DFT results

crystal; space group; method; electronic density of states near the Fermi level (within about 0.2 eV) [states/eV per atom]; mean magnitude of the group velocity on the Fermi surface [10⁵ m/s]
Ga2STe; P4/mmm; rSCAN; 0.326; 9.313